PBEsol run on Zr₂CuSb₃ (space group P-4m2, No. 115), silicon-for-antimony substitution (5-fold site), Si doping level: 8.33% finished: lattice parameter along the a axis = 3.855 Å, length of lattice vector c = 8.555 Å, average of the 5 shortest interatomic distances from the doping site = 2.853 Å, per-atom volume change ΔV/V_0 = -1.175 %
PBE run on WMo (space group Cmmm) finished: electronic density of states near the Fermi level (within about 0.2 eV) = 0.523 states/eV per atom, average band velocity magnitude at E_F = 8.018 10⁵ m/s
PBEsol run on BaSrTiZrO6 (space group F-43m), N substituting for O, 16.7% N finished: lattice parameter along the a axis = 8.152 Å, average of the 2 shortest interatomic distances from the doping site = 2.085 Å, per-atom volume change ΔV/V_0 = 2.016 %
PBE run on (0 1 0) NbTaSb₂ surface (space group Imm2, No. 44), 5.6 Å slab (remark: doubtful: it includes the strain energy of another functional's geometry) finished: surface energy = 1.51 J/m2